Computed values

[rev-vdW-DF2] TiCpCl adsorbed on Al-terminated γ-TiAl(110): shortest adsorbate-surface Ti-Ti bond length = 2.80 Å, smallest bond length between Ti of the adsorbate and Al of the surface = 2.84 Å, smallest bond length between C of the adsorbate and Al of the surface = 2.52 Å, smallest bond length between Cl of the adsorbate and Al of the surface = 2.33 Å, d_max(Ti-C) within the adsorbate = 2.40 Å, maximum C–C bond distance in the adsorbate = 1.44 Å
[rev-vdW-DF2] Ti adatom on Al-terminated Al3Ti(110): shortest adsorbate-surface Ti-Ti bond length = 2.40 Å, smallest bond length between Ti of the adsorbate and Al of the surface = 2.77 Å